Computed values

Task: estimate the r2SCAN molecular dynamics result for the recoil ejection of AlBr from the surface of aluminum (110) (clean starting surface, added bromine coverage 4.4 nm⁻²) (kick along the outward normal to the group AlBr as a whole, which has 7 Al-Al bonds to the surface and whose Al lies 2.31 Å below the highest atom, 0.90 nm² cell at 0 K, one trajectory after a recoil of 3.15 eV).
Answer: PE gain (t = 280.33 fs) 2.54 eV and PE gain (t = 381.62 fs) 2.66 eV

Q: What does r2SCAN molecular dynamics give for the recoil ejection of OH from the surface of rearranged form of bare monoclinic HfO2(001), then modified (added HCl: 0.9 per nm²) (kick along the outward normal to the group OH as a whole, which has 2 O-Hf bonds to the surface and whose O lies 0.94 Å below the highest atom, 1.06 nm² cell at 0 K, one trajectory after a recoil of 7.646 eV)?
A: The PE gain (t = 5.94 fs) is 1.27 eV, the PE gain (t = 12.77 fs) is 3.21 eV, the PE gain (t = 21.07 fs) is 4.41 eV, the PE gain (t = 30.07 fs) is 5.18 eV, the PE gain (t = 43.57 fs) is 5.97 eV and the PE gain (t = 57.02 fs) is 6.14 eV.

Task: estimate the r2SCAN molecular dynamics result for one impact of a neutral 50 eV Ar atom on α-cristobalite SiO2(101) bearing 4.9 single silanol groups per nm² (incident along the normal, aimed at a point 0.1 Å from the highest Si atom, on a line that passes 0.87 Å from O at the top and 1.68 Å from H 0.1 Å above the top, slab at 0 K, depths below the host's highest atom, negative above it) (remark: one trajectory, not a mean).
Answer: PE gain (t = 201.2 fs) 21.12 eV and PE gain (t = 281.8 fs) 16.93 eV

Task: estimate the r2SCAN molecular dynamics result for one impact of a neutral 50 eV Ar atom on F-modified Si(100) (13.5 F nm⁻² added to the bare p(2×2) buckled-dimer reconstruction) (incident at 30° from the normal, on a line that passes 1.53 Å from F 1.0 Å above the top and 1.74 Å from F 0.9 Å above the top, slab at 0 K, depths below the host's highest atom, negative above it) (remark: one trajectory, not a mean).
Answer: PE gain (t = 27 fs) 10.21 eV, PE gain (t = 32.3 fs) 15.66 eV, PE gain (t = 36.2 fs) 17.98 eV, PE gain (t = 74.3 fs) 19.99 eV, PE gain (t = 226.9 fs) 25.85 eV and PE gain (t = 319.3 fs) 20.48 eV

Task: estimate the r2SCAN molecular dynamics result for one impact of a neutral 35 eV Ar atom on reconstructed bare β-Si3N4(0001) (incident along the normal, aimed at a point 0.1 Å from the highest atom, which is N, on a line that passes 0.10 Å from N at the top and 1.47 Å from Si 0.6 Å below the top, slab at 0 K, depths below the host's highest atom, negative above it) (remark: one trajectory, not a mean).
Answer: PE gain (t = 296.4 fs) 9.98 eV

Task: estimate the r2SCAN molecular dynamics result for one impact of a neutral 5 eV H atom on monolayer of WSe2 (incident along the normal, aimed at a point 0.1 Å from the highest W atom, on a line that passes 1.84 Å from Se at the top and 1.87 Å from Se at the top, slab at 0 K, depths below the host's highest atom, negative above it) (remark: one trajectory, not a mean).
Answer: PE gain (t = 63.8 fs) 0.07 eV

Task: estimate the r2SCAN molecular dynamics result for one impact of a neutral 25 eV Xe atom on TiN(100) surface without adsorbates (incident along the normal, on a line that passes 1.08 Å from N at the top and 1.12 Å from Ti 0.2 Å below the top, slab at 0 K, depths below the host's highest atom, negative above it) (remark: one trajectory, not a mean).
Answer: PE gain (t = 60.6 fs) 12.35 eV, PE gain (t = 102.7 fs) 19.36 eV, PE gain (t = 175.7 fs) 11.92 eV, PE gain (t = 198.1 fs) 8.27 eV, PE gain (t = 216.1 fs) 5.81 eV and PE gain (t = 250.6 fs) 6.25 eV

Q: What does r2SCAN molecular dynamics give for one impact of a neutral 25 eV Xe atom on GaN(0001) with 0.75 ML Cl (three per four top-layer Ga atoms) (incident along the normal, on a line that passes 1.42 Å from Cl 1.8 Å above the top and 0.16 Å from Ga 0.1 Å below the top, slab at 0 K, depths below the host's highest atom, negative above it) (remark: one trajectory, not a mean)?
A: The PE gain (t = 482.7 fs) is 7.66 eV.